First-principles data

r2SCAN + T-matrix and Boltzmann transport run on BN (F-43m), Ge on B's site, charge +1, no free-carrier scattering, 1e20 defects/cm³ (remark: this method missed its lab check on dopants that give free carriers) finished: mean phonon-defect scattering rate from the mass change alone (3 THz) = 0.69 ns⁻¹, mean phonon-defect scattering rate from the mass change alone (4 THz) = 2.8 ns⁻¹, mean phonon-defect scattering rate from the mass change alone (6 THz) = 35 ns⁻¹, mean phonon-defect scattering rate from the mass change alone (8 THz) = 450 ns⁻¹, mean phonon-defect scattering rate from the mass change alone (12 THz) = 100 ns⁻¹, mean phonon-defect scattering rate from the mass change alone (16 THz) = 64 ns⁻¹
r2SCAN meta-GGA run on InGaZnO4 (amorphous, low density, 5.53 g/cm³), O atom (bonded to 2 In and 2 Zn; 2.70 Å from the defect) at an O vacancy (charge +2; the missing O was bonded to 2 Ga and 3 Zn; nearest metals Zn at 2.1 Å, Ga at 2.2 Å, Zn at 2.4 Å, Zn at 2.4 Å and Ga at 2.8 Å) (remark: such values missed their lab check; a learned potential made the glass; includes a lasting rearrangement of the glass) finished: quadrupole coupling C_Q of ¹⁷O = 4.29 MHz, field-gradient asymmetry η = 0.10
one-shot HSE06 on r2SCAN+rVV10 orbitals and geometries run on a free-standing (100) film of 8 cation layers cut from tetragonal (P42/nmc) HfO2, indexed on a 3.6 × 3.6 × 5.2 Å cell, at +3% biaxial strain, bare (remark: not checked against measurements; the film left that phase as it relaxed, and what it became depends on the search; the k-mesh can miss a band edge) finished: ionisation energy (mean of both faces) = 6.89 eV, electron affinity (mean of both faces) = 1.42 eV, theoretical band gap (counting any surface states) = 5.47 eV
HSE06-D3(BJ)//r2SCAN+rVV10 run on methylated a-SiO2 (SiOCH model) with 2.8 Si-CH3 and 1.4 OH per nm², reaction [C7H5O2]* + Ru(tmm)(CO)3 → [C7H5O2]Ru(tmm)(CO)2* + CO (Ru(tmm)(CO)3 = tricarbonyl(trimethylenemethane)ruthenium) at a full inhibitor layer of benzoic acid (bound by PhCOOH + OH* → C7H5O2* + H2O; 0.7 per nm²), 1.45 nm² cell (remark: not checked against measurements; an unconfirmed saddle; one patch of a glass that a learned potential made; the slab may have a lower form) finished: transition-state energy (relative to the separated reactants) = 1.27 eV, activation barrier (from the adsorbed state) = 1.95 eV
r2SCAN meta-GGA run on copper (No. 225), P interstitial, another low site, P next to 7 Cu, 1.56 Å from the nearest ideal Cu site finished: Bader charge of P = -0.36 e, Bader volume of P = 12.7 Å³
r2SCAN+rVV10 run on HCl on the 2×1 reconstructed Si(100) surface terminated by one F per dimer atom, coverage 0.85 per nm², intact finished: deformation energy of the surface = 0.06 eV, deformation energy of the adsorbate = 0.00 eV, interaction energy of the deformed adsorbate and surface = -0.30 eV, nonlocal dispersion term of the adsorption energy = -0.15 eV, zero-point energy change on adsorption = 0.05 eV, highest harmonic wavenumber of the adsorbate = 2873 cm-1
rev-vdW-DF2 run on the reaction Ru(EtCp)(dmpd)* → Ru(cyclo[C(CHCH3)CHCHCHCH])(dmpd)* + H* on Ru(0001) precovered with 0.6 dmpd per nm², 1.59 nm² cell, dmpd: 2,4-dimethylpentadienyl (remark: this method missed its lab check on clean surfaces' barriers; it binds differently on the clean surface) finished: energy of the transition state less that on the clean surface, both relative to the gas = 0.27 eV
HSE06+D3(BJ)//r2SCAN+rVV10 run on Ru cluster of 2 atoms on β-Si3N4(10-10) carrying 4.5 NH2/nm² and 4.5 NH/nm², lowest form found, unreacted with the surface (remark: the same calculation in r2SCAN+rVV10 missed its lab check; may include a change of the surface itself) finished: binding energy per atom against free atoms (positive if bound) = 2.30 eV